MnCoNi<sub>4</sub> in Pmm2, at a pressure of 10 GPa
functional: PET-OMat-S (machine-learned potential)
V/N: 10.3 Å3/atom

YPd<sub>2</sub>Al in P6<sub>3</sub>/mmc, at a pressure of 3 GPa
functional: HSE06
V/N: 18.3 Å3/atom

Ca<sub>4</sub>MnFeN<sub>4</sub> in Cm
functional: PBEsol
remark: not the ground state
V/N: 14.8 Å3/atom

Y<sub>2</sub>Rh<sub>4</sub>Al<sub>3</sub>Ga in Amm2
functional: r2SCAN
V/N: 17.8 Å3/atom